Computed values

| crystal | space group | case | method | remark | conduction-band effective mass [m₀] |
|---|---|---|---|---|---|
| LiMgInO3 | Imm2 | - | SCAN | - | 0.33 |
| GaAl2B2N5 | Imm2 | - | DFT (PBEsol) | - | 0.42 |
| Al7P4SbAs2 | P1 | - | DFT (PBEsol) | doubtful | 0.31 |
| monoclinic Mg₂BrI₃ | Pm | 2D form, 2-layer | r2SCAN+D3(BJ) | - | 0.42 |
| CsRb2Na15As6 | P31m | - | DFT (r2SCAN) | doubtful: the gap is so narrow that the bands may be inverted | 0.09 |
| ZnTe | R-3m | sheet, 2 layers | mTASK | - | 0.12 |
| triclinic Re₂SSe₂Te | P1̄ | 2D form, 2-layer | HISS | - | 1.82 |
| tetragonal Cs₂MgSnTe₄ | I4̄2m | - | TASK | - | 0.72 |
| trigonal Mn₂NiO₈ | P3̄ | - | rVV10 | - | 2.28 |
| monoclinic BaInTaO₅ | C2/c | - | r2SCAN+D3(BJ)-ATM | - | 0.46 |
| monoclinic In₅Ga₃Te₄Se₄ | Cm | 2D form, 2-layer | HSE06+D3(BJ) | - | 0.29 |
| tetragonal Cd₂HgS₂Te | I4̄m2 | - | hybrid DFT (HSE06) | - | 0.10 |